Simulation summary

Compound	Symmetry	Method	Result
Sn₇S₅Se₂	C2/m	DFT (PBEsol)	formation energy -0.5 eV per atom
YNi₂TaO₆	R3	hybrid DFT (HSE06)	calculated band gap 4.7 eV